crystal  symmetry  case  method  longitudinal sound velocity vl (polycrystalline) [km/s]  isotropic aggregate VS [km/s]  θD from the mean sound velocity [K]  lab value
NaCl-type tin monosulfide  -  -  r²SCAN  4.561  2.556  291.7  SnS (Pnma): longitudinal speed of sound = 3715 m/s, or 3.715 km/s (ultrasonic pulse echo), transverse speed of sound = 1701 m/s (ultrasonic pulse echo); SnS (orthorhombic, Pnma): Debye temperature = 270 K (80 K)
ZrNbCl₆  Fm3̄m  -  SevenNet-0 (machine-learned potential)  4.640  2.554  269.8  -
magnesium stannide (Mg₂Sn)  Fm3̄m  on the lattice of Mg2Ge  SevenNet-0 (machine-learned potential)  4.904  2.006  241.1  -
TiPb₂TaO₆  Fm3̄m  -  SevenNet-0 (machine-learned potential)  5.408  2.796  394.5  -
Pt  Fm-3m  -  MEAM (force field)  4.185  1.753  239.2  longitudinal speed of sound = 3.96 km/s (polycrystal, 293 K), transverse speed of sound = 1.67 km/s (polycrystal, 293 K), Debye temperature = 233 K (calorimetric, low temperature)
TiC  Fm-3m  on the lattice of HfC  MACE-MPA-0 (machine-learned potential)  8.296  5.538  775.1  -
zinc-blende SiGe  F-43m  -  GFN1-xTB (tight binding)  5.950  3.274  381.3  -
antimony tetroxide (SbO₂)  Fm3̄m  on the lattice of BiO2  PET-MAD-S 1.6 (machine-learned potential)  5.236  3.074  425.3  -
Cs₂AgAlBr₆  Fm3̄m  -  PET-OMat-S (machine-learned potential)  2.579  1.143  120.2  -
Au₃Cu  Pm3̄m  -  EAM (force field)  3.466  1.478  198.6  -
ordered Ta₀.₅Nb₀.₅V₂  F4̄3m  -  SevenNet-0 (machine-learned potential)  5.571  2.327  316.7  -
MgLiSn  F-43m  -  PET-OMAD-S (machine-learned potential)  3.649  1.761  212.0  -
ordered Al₀.₇₅In₀.₂₅Sb₀.₅As₀.₅  Pmm2  -  PBE+D3  4.706  2.665  291.3  -
nickel ditelluride (NiTe₂)  Pa3̄  -  PBE+D3(BJ)  4.105  2.124  256.3  -
AuCu3-type YIn₃  Pm3̄m  -  PET-MAD-S 1.6 (machine-learned potential)  3.486  1.911  218.3  -
MoAu₇  Fm3̄m  -  PET-OMat-S (machine-learned potential)  2.970  0.941  121.9  -